Computed values

We ran r2SCAN meta-GGA on MgZnPb2Br8 [C2/m] (remark: doubtful: it includes the strain energy of another functional's geometry) and found that its mixing enthalpy with respect to P2/m MgPbBr4 and P2/m ZnPbBr4 is 0.629 meV/atom.